| Compound | Symmetry | Method | ε_static as supplied to AMSET | Effective POP energy [meV] |
|---|---|---|---|---|
| As3Rb2 | Fmmm, No. 69 | phonons at Γ and the response to a field (r²SCAN+rVV10) | 7.7 | 13 |
| Al2BeS4 | I-42m, No. 121 | phonons at Γ and the response to a field (r²SCAN) | 7.3 | 57 |
| Ga4SiSb2Te | I-42m | phonons at Γ and the response to a field (r²SCAN+rVV10) | 15.3 | 24 |
| ordered Mg0.25Cd0.75Te | Amm2, No. 38 | phonons at Γ and the response to a field (r²SCAN+rVV10) | 9.5 | 22 |